{"formula": "NH3 adsorbed on Ir(111) precovered with 3.1 acac per nm²", "case": "1.61 nm² cell, acac: acetylacetonate", "xc": "optB88-vdW//rev-vdW-DF2", "remark": "the same calculation in rev-vdW-DF2 missed its lab check on clean surfaces; the layer rearranges into a higher form than its reference, and a lower one may exist; the layer has a lower arrangement that the search missed; the search may have missed a lower arrangement of the layer; the clean surface's cell may differ in width", "ΔE_ads relative to the clean surface (positive = weaker adsorption) [eV]": 0.55}
{"formula": "free pair of neutral silicon and rhodium atoms", "case": "lowest electronic state found, spin-unrestricted", "xc": "scalar-relativistic r2SCAN", "⟨S**2⟩ at r = 1.8 Å": 0.76, "⟨S**2⟩ at r = 2 Å": 0.76}
{"formula": "a-Si:H supercell of composition H12Si108 (hydrogen atomic fraction 10%)", "case": "reaction Si-Si + NH3 → Si-NH2 + H-Si of one molecule with one Si-Si bond, at one 2.49 Å bond picked for a low transition state, with the attacked Si bonded to 4 Si, and the leaving Si to 4 Si at angles of 82°, 111° and 132° to the bond", "xc": "rev-vdW-DF2 on r2SCAN+rVV10 geometries", "remark": "the same calculation in r2SCAN+rVV10 missed its lab check on reaction energies; a learned potential made the glass; some cells of the glass have a lower form", "energy change on reaction, starting from the free gas and the gas-free glass (negative when favoured) [eV]": -0.53}
{"formula": "low-density amorphous structure of InGaZnO4 at 4.75 grams per cubic centimetre", "case": "In atom (bonded to 5 O; 2.96 Å from the defect) at interstitial H (charge +1; as a hydroxyl; nearest metals In at 2.6 Å, In at 2.6 Å, In at 3.0 Å, Ga at 3.0 Å and Zn at 3.3 Å)", "xc": "LAK on r2SCAN geometries", "remark": "such values missed their lab check, which had only other elements; a learned potential made the glass", "C_Q(¹¹⁵In) [MHz]": 252}
{"formula": "the gas-phase reaction Ag(NEt2) → Ag(NHEt) + C2H4", "xc": "transition-state theory on CCSD(T)//PBE0-D3(BJ)", "remark": "not checked against measurements", "decadic logarithm of k∞ in s⁻¹ at a temperature of 200 °C": -9.7, "decadic logarithm of k∞ in s⁻¹ at a temperature of 300 °C": -5.6, "decadic logarithm of k∞ in s⁻¹ at a temperature of 400 °C": -2.7}
{"formula": "amorphous SiO_x (x = 1.5) in a supercell of composition Si44O66", "case": "one H2O molecule, at one cell's bottleneck, in a ring of 7 Si and 6 O atoms, centred 1.92 Å from the nearest atom of the undisturbed glass, closest contact H to O 1.60 Å", "xc": "r2SCAN+rVV10", "remark": "not checked against measurements; the glass is a bond-switching model", "activation energy of permeability (peak of the lowest-barrier path across the glass, gas-phase reference) [eV]": 0.21, "diffusion barrier (highest point on the lowest-barrier path through the glass, relative to the lowest-energy site) [eV]": 0.86, "ZPE-corrected minus uncorrected permeation barrier [eV]": 0.13}
{"formula": "WF2Cl⁺ → WF2⁺ + Cl (gas phase)", "xc": "ωB97M-V//ωB97X-D3(BJ)", "remark": "not checked against measurements; a ground state's spin is unsure", "reaction energy for dissociation at 0 K [eV]": 4.16}
{"formula": "amorphous SiO2 with 4.1 OH per nm²", "case": "reaction [C4H9O3P]H* + MoCl5 → [C4H9O3P]MoCl4* + HCl at a full inhibitor layer of butylphosphonic acid (bound by BuPO3H2 + OH* → PC4H10O3* + H2O; 3.4 per nm²), 1.45 nm² cell, gas at 10 Pa", "xc": "transition-state theory on optB88-vdW//r2SCAN+rVV10", "remark": "not checked against measurements; a chelated product may be lower; an unconfirmed saddle; one patch of a glass that a learned potential made; the slab has a lower form; with estimated vibrations", "log10 of the back-reaction rate constant in s⁻¹ at 400 °C": 7.7}
{"formula": "free-standing HfO2 slab (parent phase: tetragonal P42/nmc, orientation: (112), cation layers: 8)", "case": "indexed on a 3.6 × 3.6 × 5.2 Å cell, with 4 H2O taken up on each face per 36 Å² cell", "xc": "one-shot HSE06 on r2SCAN+rVV10 orbitals and geometries", "remark": "not checked against measurements", "parent bulk phase energy with the monoclinic (P21/c) bulk set to zero [meV per cation]": 155.5}
{"formula": "tungsten silicide", "sg": "I4/mmm", "case": "freestanding 1.95 nm thick membrane with (001) surface orientation, made, 15 atomic layers, both faces Si-terminated and cut 1.29 Å above the next W layer, 300 K, current along [110]", "xc": "PBEsol + non-self-consistent spin-orbit coupling on rescaled r2SCAN geometries", "remark": "not checked against measurements", "ballistic conductance per unit width for a Fermi level shift of -0.2 eV [G₀/nm]": 8.30, "ballistic conductance per unit width for a Fermi level shift of -0.1 eV [G₀/nm]": 6.17, "ballistic conductance per unit width for a Fermi level shift of +0.1 eV [G₀/nm]": 7.23, "ballistic conductance per unit width for a Fermi level shift of +0.2 eV [G₀/nm]": 9.05}
{"formula": "interstitial As at the Σ7 (321)[-111] symmetric tilt grain boundary in diamond-cubic Si", "case": "charge 0, one solute atom per 1.66 nm²", "xc": "DD-PBE0", "remark": "not checked against measurements", "minimum segregation energy over all sites, relative to an interstitial site in bulk Si (negative if bound) [eV]": -3.21}
{"formula": "gaseous Ir(CO)(NH3)⁺", "case": "triplet, cation of: ammine(carbonyl)iridium", "xc": "B2GP-PLYP-D3(BJ)//ωB97X-D3(BJ)", "remark": "the singlet is spin-contaminated, so the true gap is probably about twice this", "E(singlet) − E(triplet) [eV]": 0.25}
{"formula": "CH3C(C)CHC(C)CH3 adsorbed on the Ru(0001) surface", "xc": "rev-vdW-DF2", "d(C_ads–Ru_surf), shortest [Å]": 1.99, "maximum C-C bond length within the adsorbate [Å]": 1.51}
{"formula": "a-InZnO (In:Zn = 1:3)", "case": "In atom (with a share of the trapped electrons; neighbours O at 2.11, 2.24, 2.26 and 2.44 Å; nearest metal Zn at 2.74 Å; 1.89 Å from the defect) at an O vacancy (charge 0; the missing O was bonded to 1 In and 3 Zn; nearest metals Zn at 1.7 Å, In at 1.9 Å, Zn at 2.1 Å, Zn at 2.4 Å and Zn at 3.2 Å)", "xc": "r2SCAN meta-GGA", "remark": "such values missed their lab check, which had only other elements; a learned potential made the glass; it may ionize in a larger cell", "C_Q(¹¹⁵In) [MHz]": -225, "quadrupole asymmetry parameter η": 0.21}
{"formula": "bare CoSi2(111), ending in a Si-Co-Si trilayer", "case": "C atom (bonded to 3 H and Al, and to Co of the surface) of intact adsorbed AlMe3, coverage 0.91 per nm²", "xc": "r2SCAN ΔSCF on r2SCAN+rVV10 geometries", "remark": "its lab check passed, but had no case like this; at best metastable, as a reacted form is lower", "C 1s core-level binding energy (CLBE, Fermi-level reference, aligned to one measured peak) [eV]": 283.73}
{"formula": "gas-phase dissociative ionization e⁻ + PdCp(allyl) → Pd(allyl) + Cp⁺ + 2 e⁻", "xc": "ωB97M-V//ωB97X-D3(BJ)", "remark": "not checked against measurements", "0 K thermochemical limit for the reaction [eV]": 11.36}